Simulation summary

Within DFT-r2SCAN, LiPr2RuO6 [P21/c] is found to have a crystal density of 6.63 g/cm^3 and an energy relative to competing phases of -52 meV atom⁻¹.
Within r²SCAN+U, FeIr(BO3)2 [R-3] is found to have a magnetic moment per atom of 0.0 μB/atom.
Within DFT-PBEsol, TiW2O6 (titanium tungsten oxide) [P4_2/mnm] is found to have an E_f of -2.3 eV/atom.
LiMg2Mn5Ge4 [P4mm] was studied in DFT-r2SCAN, where its average volume per atom equals 17 Å³ per atom.
Within r²SCAN+rVV10, Cs2PtAt6 [Fm-3m] is found to have a crystal density of 7.37 g/cm^3 and an energy relative to competing phases of -42 meV atom⁻¹.
LaCuCdAs2 (lanthanum copper cadmium arsenide) [P3m1] was studied in DFT-r2SCAN, where its crystal density equals 6.63 g/cm^3, its energy relative to competing phases equals 23 meV atom⁻¹ and its cohesive energy (E_coh) equals 3.73 eV/atom.
CsPb2Br2Cl3 [I4cm] was studied in DFT-PBE, where its calculated direct band gap equals 3.66 eV.
Within r²SCAN+U, NaFe2OF5 [Pmc2_1] is found to have a calculated direct band gap of 3.15 eV.